Computed values

Within r2SCAN, the Cu-H pair (Cu on Ru's site and interstitial H) in Ru (P63/mmc) (96-site supercell, 4.27 Å apart, sharing 1 host neighbour, H beside 6 Ru) is found to have a relaxation volume difference ΔΩ_rel (pair minus sum of isolated defects) of -0.1 Å³, a maximum displacement d_max of the host atoms of 0.04 angstrom, a Bader charge on Cu of 0.06 e, a minimum Cu-Ru distance of 2.64 angstrom, a displacement of Cu from the ideal lattice site of 0.01 angstrom and a Bader charge on H of -0.20 e. Within r2SCAN, a pair of carbon interstitials in RuAl (Pm-3m, #221) (CsCl prototype, 108-site supercell, pair distance 1.51 Å, 3 common host neighbours, both C coordinated by 2 Al and 4 Ru) is found to have a relaxation volume difference ΔΩ_rel (pair minus sum of isolated defects) of -2.4 Å³, a maximum displacement d_max of the host atoms of 0.77 angstrom, a Bader charge on C of -1.17 e and a minimum C-Al distance of 1.91 angstrom. The C_Ni–O_Ni defect pair, with both C and O off-center, in NiSi (Pnma, #62) (MnP-type structure, 96-site supercell, pair separation 2.78 Å (ideal site separation 2.65 Å), no shared host neighbours, C coordinated by 4 Si and 1 Ni, O by 3 Si) was studied in r2SCAN, where its relaxation volume difference ΔΩ_rel (pair minus sum of isolated defects) equals -1.7 Å³, its maximum displacement d_max of the host atoms equals 0.69 angstrom, its Bader charge on C equals -2.49 e, its minimum C-Si distance equals 1.90 angstrom, its displacement of C from the ideal lattice site equals 0.84 angstrom and its Bader charge on O equals -1.72 e. The O_i-S_i defect pair in CuAl2 (I4/mcm, #140) (θ phase, 96-site supercell, O–S distance 4.47 Å, no common host neighbours, O coordinated by 4 Al and S by 4 Al) was studied in r2SCAN, where its relaxation volume difference ΔΩ_rel (pair minus sum of isolated defects) equals 0.2 Å³, its maximum displacement d_max of the host atoms equals 0.62 angstrom, its minimum O-Al distance equals 1.90 angstrom and its minimum S-Al distance equals 2.26 angstrom. The Ru_Mo–F_Mo pair (with F off-center) in Mo (Im-3m, #229) (cell with 108 lattice sites, actual separation 2.66 Å, nominal site separation 2.73 Å, 1 bridging host atom, F 4-fold coordinated to Mo) was studied in r2SCAN, where its relaxation volume difference ΔΩ_rel (pair minus sum of isolated defects) equals 0.4 Å³, its maximum displacement d_max of the host atoms equals 0.09 angstrom, its Bader charge on Ru equals -0.74 e, its minimum Ru-Mo distance equals 2.56 angstrom, its displacement of Ru from the ideal lattice site equals 0.20 angstrom and its Bader charge on F equals -0.78 e. Within r2SCAN, the Ru_Ni–O_Ni pair (with O off-center) in NiAl (Pm-3m, #221) (CsCl structure, supercell of 108 lattice sites, interatomic distance 4.34 Å, site-to-site distance 4.96 Å, 1 shared host neighbour(s), O bonded to 4 Al and 1 Ni) is found to have a relaxation volume difference ΔΩ_rel (pair minus sum of isolated defects) of 0.0 Å³, a maximum displacement d_max of the host atoms of 0.30 angstrom, a Bader charge on Ru of -2.97 e, a minimum Ru-Al distance of 2.50 angstrom, a displacement of Ru from the ideal lattice site of 0.03 angstrom and a Bader charge on O of -1.72 e.